Simulation summary

orthorhombic TiHf<sub>3</sub>CN<sub>3</sub> (Pmm2), on the lattice of Hf3ZrCN3 / optB88-vdW (remark: doubtful: the k-mesh, or the interpolation on it, may be too coarse) / DOS near E<sub>F</sub> (about ±0.2 eV): 0.345 states/eV per atom
tetragonal NiPt<sub>4</sub>Co (P4/mmm), +2.25% uniaxial strain along [100] / PBEsol+SOC / DOS near E<sub>F</sub> (about ±0.2 eV): 1.333 states/eV per atom / largest local magnetic moment (spin contribution): 1.904 μB / largest magnitude of the atomic orbital moment μ<sub>L</sub>: 0.054 μB
cubic Cu<sub>4</sub>ZnRh (F-43m) / HISS / DOS near E<sub>F</sub> (about ±0.2 eV): 0.337 states/eV per atom
CuTi2As3 (P-4m2), on the lattice of CuHf2As3 / DFT-r2SCAN / DOS near E<sub>F</sub> (about ±0.2 eV): 0.535 states/eV per atom
D022 Al<sub>3</sub>Nb, -1.5% uniaxial strain along [100] / revTPSS / DOS near E<sub>F</sub> (about ±0.2 eV): 0.157 states/eV per atom / Fermi-surface average of v<sub>F</sub>: 2.962 10⁵ m/s / elastic strain energy: 2.473 meV atom⁻¹ / uniaxial normal stress (compression negative): -3.297 GPa
NiAuSn (I4/mmm) / HISS+SOC / DOS near E<sub>F</sub> (about ±0.2 eV): 0.401 states/eV per atom
tetragonal Fe<sub>2</sub>LuSi<sub>2</sub> (I4/mmm) / DFT-r2SCAN / DOS near E<sub>F</sub> (about ±0.2 eV): 0.848 states/eV per atom
cubic CdNi<sub>4</sub>Yb (F-43m), -1% biaxial strain in the (111) plane / DFT-HSE06 / DOS near E<sub>F</sub> (about ±0.2 eV): 0.549 states/eV per atom / elastic strain energy: 1.909 meV atom⁻¹ / mean biaxial stress (tension positive): -2.297 GPa